Simulation summary

1. the reaction H2* + O* → OH* + H* on Mo(110) precovered with 10.7 O per nm², 1.12 nm² cell: harmonic transition-state theory on optB88-vdW//rev-vdW-DF2 (remark: the same calculation in rev-vdW-DF2 missed its lab check on clean surfaces' barriers; the layer has a lower arrangement that the search missed; the layer rearranges into a higher form than its reference, and a lower one may exist) log10 of the forward rate constant in s⁻¹ at 200 °C, per site at unit coverages -1.3, log10 of the forward rate constant in s⁻¹ at 300 °C, per site at unit coverages 1.1, log10 of the forward rate constant in s⁻¹ at 400 °C, per site at unit coverages 2.9
2. surface reaction cyclo[CCH2CH2CHCHCH2CH2CH](ads) → cyclo[CCH2CH2CCHCH2CH2CH](ads) + H(ads) on Ir(211): harmonic transition-state theory on optB88-vdW//rev-vdW-DF2 (remark: the same calculation in rev-vdW-DF2 missed its lab check on barriers) log10(kf/s⁻¹) at 200 °C 10.6, log10(kf/s⁻¹) at 300 °C 11.0, log10(kf/s⁻¹) at 400 °C 11.3, base-10 logarithm of the per-site reverse rate constant in s⁻¹ at 300 °C and unit coverages 7.3
3. step with initial state cyclo[CCCHCHCHCH]* and final state CCHCHCHCHC* on Ru (10-11): harmonic transition-state theory on r2SCAN+rVV10//rev-vdW-DF2 (remark: the same calculation in rev-vdW-DF2 missed its lab check on barriers) log10(kf/s⁻¹) at 200 °C 0.1, log10(kf/s⁻¹) at 300 °C 2.5, log10(kf/s⁻¹) at 400 °C 4.1, base-10 logarithm of the reverse reaction rate constant in s⁻¹ at 300 °C -5.2
4. reaction Ni(dmap)2* → Ni(CH3N(CH3)CHCH(CH3)O)(dmap)* + H* on Si-terminated NiSi2(111), dmap: 1-dimethylamino-2-propoxide: harmonic transition-state theory on RPBE//rev-vdW-DF2 log10(kf/s⁻¹) at 200 °C -8.0, log10(kf/s⁻¹) at 300 °C -4.3, log10(kf/s⁻¹) at 400 °C -1.7, base-10 logarithm of the per-site reverse rate constant in s⁻¹ at 300 °C and unit coverages -13.0, common logarithm of the reaction probability per molecule striking the surface from the gas at 300 °C -24.0
5. the reaction BH2* → BH* + H* on Rh(111): harmonic transition-state theory on rev-vdW-DF2 (remark: this method missed its lab check on barriers) log10(kf/s⁻¹) at 200 °C 13.0, log10(kf/s⁻¹) at 300 °C 13.1, log10(kf/s⁻¹) at 400 °C 13.1, base-10 logarithm of the per-site reverse rate constant in s⁻¹ at 300 °C and unit coverages 11.3
6. SiHCl* dissociation into SiH* and Cl* on the Si-terminated C49-TiSi2(021) surface (a < c < b): harmonic transition-state theory on RPBE//rev-vdW-DF2 log10(kf/s⁻¹) at 200 °C 9.4, log10(kf/s⁻¹) at 300 °C 9.9, log10(kf/s⁻¹) at 400 °C 10.3, base-10 logarithm of the per-site reverse rate constant in s⁻¹ at 300 °C and unit coverages 6.3
7. SiH2F* → SiHF* + H* on the Si-terminated (10-11) surface of hexagonal MoSi2: harmonic transition-state theory on rev-vdW-DF2 (remark: this method missed its lab check on barriers; the surface itself rearranges; a pose with a barely broken bond is lower) log10(kf/s⁻¹) at 200 °C 13.0, log10(kf/s⁻¹) at 300 °C 13.1, log10(kf/s⁻¹) at 400 °C 13.1
8. reaction CH3C(O)NCH* + O* → CH3C(O)NC* + OH* on the Cu(111) surface: harmonic transition-state theory on RPBE//rev-vdW-DF2 log10 of the forward rate constant in s⁻¹ at 200 °C, per site at unit coverages 10.2, log10 of the forward rate constant in s⁻¹ at 300 °C, per site at unit coverages 10.9, log10 of the forward rate constant in s⁻¹ at 400 °C, per site at unit coverages 11.4, base-10 logarithm of the per-site reverse rate constant in s⁻¹ at 300 °C and unit coverages 3.5
9. AlH(CH3)2Cl* dissociation to Al(CH3)2Cl* + H* on the Al3Sc(111) surface exposing both Al and Sc: harmonic transition-state theory on rev-vdW-DF2 (remark: this method missed its lab check on barriers) log10(kf/s⁻¹) at 200 °C 11.5, log10(kf/s⁻¹) at 300 °C 11.6, log10(kf/s⁻¹) at 400 °C 11.8, base-10 logarithm of the per-site reverse rate constant in s⁻¹ at 300 °C and unit coverages 9.6
10. reaction CH* → C* + H* on Ni/Si-terminated NiSi(111) precovered with 7.8 Si per nm², 1.16 nm² cell: harmonic transition-state theory on rev-vdW-DF2 (remark: this method missed its lab check on clean surfaces' barriers; the surface itself rearranges) log10(kf/s⁻¹) at 200 °C -7.3, log10(kf/s⁻¹) at 300 °C -3.6, log10(kf/s⁻¹) at 400 °C -1.1, base-10 logarithm of the per-site reverse rate constant in s⁻¹ at 300 °C and unit coverages 0.0